Calculated properties

orthorhombic Ra2PbO4 (Pnma, #62) | DFT (r2SCAN) | net moment 0.00 μB per atom